DFT results

Compound  Space group  Functional  Formation energy [eV per atom]
SrMgAu2Si  #119  DFT-r2SCAN  -0.58
TiRhIrPt  #47  DFT-r2SCAN  -0.83
NaLa2RhO6  #14  DFT-r2SCAN  -2.46
Cu4Au3Al  #123  DFT-r2SCAN  -0.12
CrGeOS  #8  DFT-r2SCAN  -0.93
Ba2Ir4Sn5  Cmcm  DFT-r2SCAN  -0.52
Cs2RbAgCl4  Cmcm  r²SCAN+rVV10  -1.84
Ca2ScPt7As3  #119  DFT-r2SCAN  -1.00
MgWRu2  #225  DFT-r2SCAN  -0.18
Sc3GaO6  Cmc21  DFT-r2SCAN  -3.35
Zr2Rh3Zn  #164  DFT-r2SCAN  -0.81
CrZr6I12  R-3  r²SCAN+rVV10  -0.99